First-principles data

Ta₇AlCu₆O₂₂ in No. 148 was studied in r2SCAN+U, where its mass density equals 8.20 g/cm3 and its formation energy with respect to competing phases equals 22 meV/atom.

CuB₃SeS₃ in No. 12 was studied in r2SCAN meta-GGA, where its mass density equals 3.76 g/cm3.

TiO(NO3)2 in Cmc21 was studied in r2SCAN+rVV10, where its mass density equals 2.60 g/cm3, its formation energy with respect to competing phases equals 66 meV/atom and its E_coh per atom equals 4.57 eV atom⁻¹.

FeCoLi₂O₄ in No. 10 was studied in r2SCAN+U, where its mass density equals 4.67 g/cm3 and its formation energy with respect to competing phases equals 37 meV/atom.

Within r2SCAN+rVV10, CdGeS in No. 31 is found to have a mass density of 4.97 g/cm3, a formation energy with respect to competing phases of 77 meV/atom and an E_coh per atom of 3.26 eV atom⁻¹.

tungsten oxytetrafluoride in No. 79 was studied in r2SCAN+rVV10, where its mass density equals 5.80 g/cm3, its formation energy with respect to competing phases equals -19 meV/atom and its E_coh per atom equals 5.28 eV atom⁻¹. Experiment gives WOF4 (phase not stated) a density of 5.07 g/cm³.

Within r2SCAN meta-GGA, LaBaO₂ in No. 141 is found to have a mass density of 6.77 g/cm3, a formation energy with respect to competing phases of 137 meV/atom, an E_coh per atom of 5.78 eV atom⁻¹ and an electronic DOS g(EF) of 0.32 per eV per atom.

TaZr₃O₃NS₄ in No. 4 was studied in r2SCAN meta-GGA, where its mass density equals 5.84 g/cm3, its formation energy with respect to competing phases equals 41 meV/atom and its E_coh per atom equals 6.55 eV atom⁻¹.

Mo₂NbHg₂CsTe₂Se₄ in No. 8 was studied in r2SCAN+rVV10, where its mass density equals 7.61 g/cm3, its formation energy with respect to competing phases equals 33 meV/atom and its E_coh per atom equals 3.74 eV atom⁻¹.

Ti₈Be₆Pb₂Sr₇O₃₁ in No. 5 was studied in r2SCAN meta-GGA, where its mass density equals 5.39 g/cm3, its formation energy with respect to competing phases equals 38 meV/atom and its E_coh per atom equals 6.23 eV atom⁻¹.

IrVB₂O₆ in No. 148 was studied in r2SCAN+U, where its mass density equals 6.58 g/cm3 and its formation energy with respect to competing phases equals 51 meV/atom.

Mo₂TaN in No. 129 was studied in r2SCAN meta-GGA, where its mass density equals 12.17 g/cm3, its formation energy with respect to competing phases equals 24 meV/atom and its electronic DOS g(EF) equals 0.26 per eV per atom.